DFT results

Formula; Space group; Theory; ΔE_f [eV/atom]
monoclinic Cu3ZnTe4 (copper zinc telluride); Cm, no. 8; r2SCAN+rVV10; -0.17
ScGe3As5; P3m1; r2SCAN+rVV10; -0.21